| Formula | Symmetry | Case | Functional | Result |
|---|---|---|---|---|
| VTa7C8 | P-1, no. 2 | Vac(C)^{0} (site 3 of 4), 32-atom cell | r²SCAN+SOC | density of states within about 0.4 eV of the Fermi energy 0.348 states/eV per atom |
| Al3AgTa2 | P63/mmc, no. 194 | Ag(Ta)^{0}, 36-atom cell | DFT-r2SCAN | density of states within about 0.4 eV of the Fermi energy 0.309 states/eV per atom |
| WC-type ZrTe | - | Ca(Zr), 25% Ca | HISS | density of states within about 0.4 eV of the Fermi energy 0.518 states/eV per atom |
| Ti6C3S2 | C2/m, no. 12 | - | DFT-r2SCAN | density of states within about 0.4 eV of the Fermi energy 0.494 states/eV per atom |
| RhPdIn2 | P4/mmm | - | DFT-HSE06 | density of states within about 0.4 eV of the Fermi energy 0.348 states/eV per atom |
| Nb2Ta3Hf2C7 | I4mm, no. 107 | - | HISS | density of states within about 0.4 eV of the Fermi energy 0.226 states/eV per atom |
| RuAsO4 | I41md, no. 109 | V(As)^{0}, 24-atom cell | vdW-DF3-opt1 | density of states within about 0.4 eV of the Fermi energy 0.408 states/eV per atom |
| Al3Ag8 | C2/m, no. 12 | V(Ag)^{0} (site 2 of 4), 33-atom cell | DFT-PBEsol | density of states within about 0.4 eV of the Fermi energy 0.277 states/eV per atom |
| MgCu4Bi | F-43m | Sn substituting for Bi, 12.5% Sn | DFT-PBEsol | density of states within about 0.4 eV of the Fermi energy 0.292 states/eV per atom |
| GaFe3Si2 | P6/mmm, no. 191 | - | DFT-PBEsol | density of states within about 0.4 eV of the Fermi energy 0.618 states/eV per atom; spin polarisation in the vicinity of the Fermi level -54.04 %; maximum site-projected spin moment 1.430 μ_B |
| TiHfP | P31m, no. 157 | Mn(Hf), 1 in 9 | DFT-r2SCAN | density of states within about 0.4 eV of the Fermi energy 0.670 states/eV per atom; spin polarisation in the vicinity of the Fermi level 4.08 %; total spin magnetic moment of the cell 4.666 μ_B; maximum site-projected spin moment 3.876 μ_B |
| Al3Zr2Hf2 | P6/mmm, no. 191 | Nb(Zr), 1 in 12 | r²SCAN+SOC | density of states within about 0.4 eV of the Fermi energy 0.525 states/eV per atom |